DFT results

[DFT (PBE)] AgCu3O2 (space group No. 166): calculated bandgap = 0.70 eV